Computed values

monoclinic Ge2SiN4 [Cc, no. 9], neutral missing silicon atom, 28-atom cell, μ_i = μ_i(pure element) by LDA (remark: doubtful: it includes the strain energy of another functional's geometry) => ΔE_f 10.77 eV